BaPd2Ga (space group R-3m, #166), (11-20) surface, 8.8 Å thick film by optPBE-vdW (remark: doubtful) -> density of states within about 0.2 eV of the Fermi level 0.531 states/eV per atom